| compound | case | method | remark | result |
|---|---|---|---|---|
| Ru monovacancy on the Al termination of Os2Al3-type Ru2Al3(101) | without reconstruction, thermodynamically most stable termination | PBEsol | the same calculation in r2SCAN missed its lab check on pure metals' adatoms; its lowest form is Al vacancy plus Al on Ru's site; this ideal face wouldn't be stable in equilibrium; uses lower magnetic states in which it wasn't relaxed | Em (∥ [010]) 1.59 eV; diffusion activation energy parallel to [010], including the defect formation energy, for the stoichiometric crystal at 300 °C 2.65 eV; migration barrier along [010] relative to the lowest metastable state on the path 1.59 eV |
| gaseous Hf(NMe2)(OH)⁺ | doublet, cation of: (dimethylamido)(hydroxo)hafnium | ωB97X-D3(BJ) | - | Hf Hirshfeld charge 1.00 e; net Hirshfeld charge on the dimethylamide ligand 0.09 e; q_Hirshfeld(OH) -0.09 e; Hf Hirshfeld spin population 0.96; Hirshfeld spin on the dimethylamide ligand 0.02; Hirshfeld spin population on the hydroxo ligand 0.01 |
| N2 on the Al/Co-terminated (110) surface of CoAl | - | optB88-vdW//rev-vdW-DF2 | the same calculation in rev-vdW-DF2 missed its lab check on binding energies | ΔG_ads (harmonic approximation, 200 °C, 10 Pa) 0.22 eV; ΔG_ads (harmonic approximation, 300 °C, 10 Pa) 0.45 eV; ΔG_ads (harmonic approximation, 400 °C, 10 Pa) 0.67 eV |
| gaseous GeMe3(OMe) | name: methoxytrimethylgermane | ωB97X-D3(BJ) | - | shortest distance from the central germanium atom to a ligand carbon atom 1.938 Å; longest Ge(center)–C(ligand) distance 1.949 Å; distance between the germanium and oxygen atoms 1.795 Å; minimum C-Ge-C angle 111 °; maximum bond angle θ(C-Ge-C) 113 °; smallest carbon–germanium–oxygen angle 104 ° |